{"compound": "Zn (0001) on top of SrMoO4 (112) (scheelite type)", "method": "r2SCAN+rVV10", "remark": "this method failed a lab check: a work of adhesion's change between two substrates", "work of separation (WoS) [J/m2]": 0.440, "Wad (capped at 2γ_metal) [J/m2]": 0.439, "Young–Dupré contact angle [deg]": 104}
{"compound": "Ca3BiN (100)/Ca4As2O (001) junction", "method": "r2SCAN+rVV10", "work of interfacial separation [J/m2]": 1.04, "minimum interfacial distance [angstrom]": 2.19, "interfacial dipole shift [eV]": -0.591}